Computed values

reaction BClBr(g) → BCl(g) + Br(g); r2SCAN-D4//ωB97X-D3(BJ) (remark: not checked against measurements); energy required to break the bond at T = 0 K 3.16 eV
the gas-phase dissociation Co(EtCp)H → Co(EtCp) + H; r2SCAN-D4//ωB97X-D3(BJ) (remark: not checked against measurements); energy required to break the bond at T = 0 K 3.07 eV
the gas-phase dissociation SOF → SF + O; ωB97M-V//ωB97X-D3(BJ) (remark: not checked against measurements); energy required to break the bond at T = 0 K 5.37 eV
the gas-phase dissociation 1-C4F8 → C2F5 + C2F3, parent molecule: octafluoro-1-butene; ωB97M-V//ωB97X-D3(BJ) (remark: not checked against measurements); energy required to break the bond at T = 0 K 4.63 eV
scission of the bond to H in gaseous CHF=CH yielding C₂HF, parent molecule: 2-fluorovinyl radical; PBE0-D3(BJ)//ωB97X-D3(BJ) (remark: not checked against measurements); energy required to break the bond at T = 0 K 2.17 eV
reaction MoOFCl(g) → MoOF(g) + Cl(g); CCSD(T)//ωB97X-D3(BJ) (remark: not checked against measurements; some of this molecule's thresholds have a large triples correction); energy required to break the bond at T = 0 K 4.28 eV
the gas-phase dissociation SiBr(OMe)2 → SiBr(OMe) + OCH3; B2GP-PLYP-D3(BJ)//ωB97X-D3(BJ) (remark: not checked against measurements); energy required to break the bond at T = 0 K 2.92 eV
gas-phase dissociation MoO2MeCl → MoO2Me + Cl; PBE0-D3(BJ)//ωB97X-D3(BJ) (remark: not checked against measurements); energy required to break the bond at T = 0 K 4.51 eV
gas-phase dissociation nPrOH → CH3CH2CH2O + H, parent molecule: 1-propanol; PBE0-D3(BJ)//ωB97X-D3(BJ) (remark: not checked against measurements); energy required to break the bond at T = 0 K 4.18 eV
gas-phase dissociation SiMeI3 → SiI3 + CH3; PBE0-D3(BJ)//ωB97X-D3(BJ) (remark: not checked against measurements); energy required to break the bond at T = 0 K 3.48 eV
gas-phase dissociation SiCpF2 → SiF2 + Cp; CCSD(T)//ωB97X-D3(BJ) (remark: not checked against measurements); energy required to break the bond at T = 0 K 1.02 eV
gas-phase dissociation Mo(NtBu)(NH2)2 → Mo(NH2)2 + NtBu; B2GP-PLYP-D3(BJ)//ωB97X-D3(BJ) (remark: not checked against measurements; a ground state's spin is unsure); energy required to break the bond at T = 0 K 4.99 eV